Simulation summary

Calculations on Ba2TiSnO6 (space group Amm2) with PBEsol yield a K<sub>0</sub> of 136 GPa. Calculations on ScGe<sub>2</sub>TaO<sub>6</sub> (space group Amm2) with PBEsol yield a K<sub>0</sub> of 108 GPa. Calculations on ordered Cu<sub>2</sub>SnSTe<sub>1.5</sub>Se<sub>0.5</sub> (space group P1) with MACE-MPA-0 (machine-learned potential) yield a K<sub>0</sub> of 44 GPa. With PBEsol, we obtain for TaHfMo<sub>4</sub> (space group P-3m1) a K<sub>0</sub> of 226 GPa. Calculations on Sr<sub>2</sub>RuCuSi<sub>2</sub> (space group P-4m2) with PET-MAD-S 1.6 (machine-learned potential) yield a K<sub>0</sub> of 25 GPa. With PBEsol, we obtain for MnInAl<sub>2</sub> (space group I4/mmm) a K<sub>0</sub> of 103 GPa. Calculations on SrHfAu<sub>2</sub> (space group P4/mmm) with SevenNet-l3i5 (machine-learned potential) yield a K<sub>0</sub> of 84 GPa. Calculations on BaMgAu (space group P-6m2) with PET-OMAD-S (machine-learned potential) yield a K<sub>0</sub> of 32 GPa. Calculations on IrPTe (space group P2<sub>1</sub>3) with PBEsol yield a K<sub>0</sub> of 175 GPa. With PBEsol, we obtain for RbCd<sub>4</sub>P<sub>2</sub>As (space group R-3m) a K<sub>0</sub> of 43 GPa. Calculations on Ba<sub>2</sub>GaO<sub>3</sub>Cl (space group P4/nmm) with MACE-MPA-0 (machine-learned potential) yield a K<sub>0</sub> of 63 GPa. With PBEsol, we obtain for CdLa<sub>3</sub>Y<sub>2</sub> (space group P4/mmm) a K<sub>0</sub> of 37 GPa.